Calculated properties

DFT-r2SCAN gives an O atom (bonded to 1 In, 1 Ga and 1 Zn at 1.82 to 2.08 Å) in underdense amorphous InGaZnO₄ of density 4.75 g/cm³ (non-defective cell, melt-quench realization 4) (remark: such values missed their lab check; a learned potential made the glass) a ¹⁷O quadrupole coupling constant (C_Q) of 3.67 MHz and an EFG tensor asymmetry of 0.64.